Crystal, System, Method, Remark, Result
amorphous indium gallium zinc oxide with an atomic ratio of In:Ga:Zn = 2:3:1, "O atom (bonded to 2 In and 1 Ga at 1.83 to 2.33 Å), defect-free, melt-quenched sample 4", r2SCAN with semicore states, such values missed their lab check; a learned potential made the glass, quadrupole coupling C_Q of ¹⁷O 4.46 MHz
amorphous indium gallium zinc oxide with an atomic ratio of In:Ga:Zn = 1:3:2, "O atom (bonded to 1 Ga and 3 Zn; to 1 Ga and 2 Zn without the defect; 3.37 Å from the defect) at an O vacancy with one H 3.9 Å away (charge -1; as H on metal; the missing O was bonded to 1 Ga and 3 Zn; the metals nearest to the vacant site are Ga at 1.6 Å, Zn at 1.6 Å, Ga at 2.0 Å, Ga at 3.2 Å and Ga at 3.3 Å)", HSE06 on r2SCAN geometries, "such values missed their lab check; a learned potential made the glass; it may ionize in a larger cell; metals trap two of the electrons, and in HSE06 such forms are almost never as stable as charge +1", quadrupole coupling C_Q of ¹⁷O -4.19 MHz
amorphous indium gallium zinc oxide with an atomic ratio of In:Ga:Zn = 2:1:2, "O atom (bonded to 3 In and 1 Zn; 3.13 Å from the defect) at interstitial H (charge -1; as a hydroxyl; nearest metals Zn at 2.6 Å, In at 2.6 Å, In at 2.9 Å, In at 2.9 Å and In at 3.0 Å)", HSE06 on r2SCAN geometries, "such values missed their lab check; a learned potential made the glass; it may ionize in a larger cell; metals trap two of the electrons, and in HSE06 such forms are almost never as stable as charge +1", quadrupole coupling C_Q of ¹⁷O 2.86 MHz
amorphous Ga-Zn oxide (Ga:Zn = 2:1), "O atom (bonded to 3 Ga at 1.84 to 1.98 Å), defect-free, quenched sample 3", r2SCAN with semicore states, "such values missed their lab check; a learned potential made the glass; the sign means little, as η is near 1", quadrupole coupling C_Q of ¹⁷O -4.14 MHz
amorphous Ga-Zn-O with Ga:Zn = 1:5, "O atom (bonded to 1 Ga and 2 Zn; 2.81 Å from the defect) at an O vacancy holding two H (charge 0; as two H on metals; the missing O was bonded to 1 Ga and 3 Zn; nearest metals Ga at 1.8 Å, Zn at 2.0 Å, Zn at 2.7 Å, Zn at 2.8 Å and Zn at 3.1 Å)", HSE06 on r2SCAN geometries, such values missed their lab check; a learned potential made the glass, quadrupole coupling C_Q of ¹⁷O 5.15 MHz
amorphous In-Ga-Zn oxide (In:Ga:Zn = 1:4:1), "O atom (bonded to 3 Ga; 2.81 Å from the defect) at an O vacancy (charge +2; the missing O was bonded to 1 In and 2 Ga; nearest metals Ga at 2.1 Å, In at 2.1 Å, Ga at 2.6 Å, Ga at 3.0 Å and In at 3.5 Å)", HSE06 on r2SCAN geometries, such values missed their lab check; a learned potential made the glass, quadrupole coupling C_Q of ¹⁷O 4.98 MHz
amorphous In-Zn-O with In:Zn = 2:1, "O atom (bonded to 2 In and 1 Zn at 1.93 to 2.14 Å), defect-free, melt-quenched sample 3", LAK on r2SCAN geometries, such values missed their lab check; a learned potential made the glass, quadrupole coupling C_Q of ¹⁷O 4.59 MHz
amorphous In-Zn-O with In:Zn = 1:2, "O atom (bonded to 2 In and 2 Zn; 3.26 Å from the defect) at an O vacancy holding two H (charge 0; as two H on metals; the missing O was bonded to 2 In and 1 Zn; nearest metals Zn at 1.8 Å, In at 1.9 Å, In at 2.4 Å, In at 3.1 Å and Zn at 3.6 Å)", HSE06 on r2SCAN geometries, such values missed their lab check; a learned potential made the glass, quadrupole coupling C_Q of ¹⁷O 1.20 MHz
amorphous Ga-Zn-O with Ga:Zn = 1:2, "O atom (bonded to 2 Ga and 1 Zn; 3.00 Å from the defect) at an O vacancy (charge +2; the missing O was bonded to 1 Ga and 2 Zn; nearest metals Zn at 2.1 Å, Zn at 2.1 Å, Ga at 2.5 Å, Zn at 2.9 Å and Zn at 3.3 Å)", HSE06 on r2SCAN geometries, such values missed their lab check; a learned potential made the glass; includes a lasting rearrangement of the glass, quadrupole coupling C_Q of ¹⁷O 5.84 MHz
amorphous In-Ga-O with In:Ga = 2:1, "O atom (bonded to 3 In; 2.75 Å from the defect) at an O vacancy holding two H (charge 0; as two H on metals; the missing O was bonded to 2 In and 1 Ga; nearest metals Ga at 1.9 Å, In at 2.0 Å, In at 2.1 Å, In at 3.4 Å and In at 3.8 Å)", r²SCAN, such values missed their lab check; a learned potential made the glass; the structure isn't a minimum in HSE06; includes a lasting rearrangement of the glass, quadrupole coupling C_Q of ¹⁷O 3.75 MHz; field-gradient asymmetry η 0.83
amorphous In-Zn-O with In:Zn = 5:1, "O atom (bonded to 3 In; 3.17 Å from the defect) at an O vacancy (charge 0; the missing O was bonded to 3 In; nearest metals In at 1.6 Å, In at 1.7 Å, In at 2.0 Å and In at 3.8 Å)", HSE06 on r2SCAN geometries, such values missed their lab check; a learned potential made the glass, quadrupole coupling C_Q of ¹⁷O 3.83 MHz
amorphous In-Ga-Zn oxide (In:Ga:Zn = 5:1:6), "O atom (bonded to 1 In and 2 Zn; 3.46 Å from the defect) at an O vacancy with one H 2.7 Å away (charge -1; as H on metal; the missing O was bonded to 2 In and 2 Zn; the metals nearest to the vacant site are In at 1.7 Å, Zn at 1.9 Å, In at 2.0 Å, Zn at 2.7 Å and Ga at 3.6 Å)", LAK on r2SCAN geometries, "such values missed their lab check; a learned potential made the glass; it may ionize in a larger cell; metals trap two of the electrons, and in HSE06 such forms are almost never as stable as charge +1", quadrupole coupling C_Q of ¹⁷O 2.63 MHz